{"compound": "zinc-blende GaAs", "space_group": "F-43m", "system": "As on Ga's site next to interstitial H, charge 0, spin 1/2, about C3v symmetry, nucleus: Ga with 4 As at 2.45 to 2.46 Å, 6.05 Å from the atom with the most spin, mean of 6 alike", "method": "r²SCAN on HSE06 geometries", "remark": "this charge is never the stable one", "atomic spin population (Voronoi partitioning) [electrons]": 0.006}
{"compound": "MoSi2", "space_group": "I4/mmm", "system": "B_i migration, highest-lying saddle configuration for diffusion in 3D, boron neighboured by 4 Si and 2 Mo, host silicon dislodged from lattice sites", "method": "r2SCAN", "d_min(B-Si) [Å]": 1.96, "d_min(B-Mo) [Å]": 2.19, "off-centre distance of boron from the closest ideal silicon site (vacated) [Å]": 0.59, "B hop length [Å]": 2.41}